First-principles data

a-InGaZnO4, O atom (neighbours In at 2.11 Å (which has 5 O), In at 2.12 Å (5 O), In at 2.13 Å (5 O); 2.77 Å from the defect) at an O vacancy holding one H (charge +1; as H on metal; the missing O was bonded to 1 In, 1 Ga and 1 Zn; nearest metals Ga at 2.0 Å, Zn at 2.0 Å, In at 2.5 Å, Zn at 3.2 Å and In at 3.4 Å); HSE06 on r²SCAN geometries (remark: such values missed their lab check; a learned potential made the glass); ¹⁷O quadrupole coupling constant (C_Q): 6.20 MHz; quadrupole asymmetry parameter η: 0.44